Computed values

| formula | system | theory | remark | result |
|---|---|---|---|---|
| a-TiO2 (4.1 OH/nm²) | reaction Ru(cymene)(chd) → Ru(cymene)* + chd (Ru(cymene)(chd) = (1,3-cyclohexadiene)(p-cymene)ruthenium), 1.46 nm² surface unit cell | r2SCAN+rVV10 | one patch of a glass that a learned potential made; the saddle covers only part of the step | Ru–O separation at the saddle point for the bond that forms 2.12 Å; Ru-C interatomic distance at the TS geometry (min. of 4 bonds broken in the reaction) 2.71 Å; longest of the 4 scissile Ru–C bond lengths in the TS geometry 4.19 Å; lower bound on ν_imag of the transition state 70 cm-1 |
| a-Al2O3 (7.2 OH/nm²) | reaction Ru(tmm)(CO)3 → Ru(tmm)(CO)2* + CO (Ru(tmm)(CO)3 = tricarbonyl(trimethylenemethane)ruthenium), 1.11 nm² surface unit cell | r2SCAN+rVV10 | one patch of a glass that a learned potential made; the slab has a lower form | Ru–O separation at the saddle point for the bond that forms 2.60 Å; Ru–C separation at the saddle point for the bond that breaks 2.59 Å; lower bound on ν_imag of the transition state 115 cm-1 |